| Formula | Space group | System | Method | Remark | Result |
|---|---|---|---|---|---|
| Ga6AlAsSb6 | Imm2 | -0.5% uniaxial strain along [100] | HSE06 hybrid DFT | - | lattice constant a 4.274 Å; lattice constant b 30.09 Å; lattice constant c 6.084 Å; density 5.308 g/cm³; mean distance to the nearest neighbour 2.600 Å; shortest distance from Al to its first shell of neighbours 2.531 Å |
| NiCuAl2 | P-6m2 | - | HSE06 hybrid DFT | - | bulk modulus 128 GPa |
| Sn3S5Se | Cm | - | r2SCAN+D3(BJ) | doubtful | hole mass (harmonic mean over directions) 0.625 m_e |
| Sn2SSe3 | P-3m1 | - | r2SCAN+rVV10 | - | calculated band gap 1.0 eV |
| Ir3Co2Ti3 | P-62m | -3.6% uniaxial strain along [0001] | DFT (PBEsol) | - | calculated band gap 0.0 eV |
| CuBaGe2 | R-3m | - | HSE06 hybrid DFT | doubtful: the average over energy may be far from the value at the Fermi level itself, and can even change the other way | density of states within about 0.2 eV of the Fermi level 0.287 states/eV per atom |
| SrPd2Au4 | I4/mmm | - | r2SCAN meta-GGA | - | lattice constant a 7.030 Å; lattice constant c 5.430 Å; density 13.47 g/cm³; mean distance to the nearest neighbour 2.793 Å |
| AuLaSrS3 | Cmcm | - | HSE06 hybrid DFT | - | volume 25 Å³/atom |
| Mo3W | Immm | - | mBEEF | - | density of states within about 0.2 eV of the Fermi level 0.528 states/eV per atom; mean Fermi velocity 7.491 10⁵ m/s |
| ZrAgAl | P-6m2 | -0.75% uniaxial strain along [0001] | DFT (PBEsol) | - | volume 18 Å³/atom |
| CoPt3O6 | Cmmm | at 2 GPa | HSE06 hybrid DFT | not the ground state | lattice constant a 7.038 Å; lattice constant b 9.874 Å; lattice constant c 3.147 Å; density 11.24 g/cm³; mean distance to the nearest neighbour 1.999 Å; shortest distance from O to its first shell of neighbours 1.960 Å |
| MoInO4 | I41md | - | PET-OMat-S (machine-learned potential) | - | shear modulus (Hill average) 68.20 GPa; Young's modulus (Hill average) 181.1 GPa; elastic constant C11 344.3 GPa; elastic constant C12 32.58 GPa; elastic constant C13 128.4 GPa; elastic constant C33 314.1 GPa |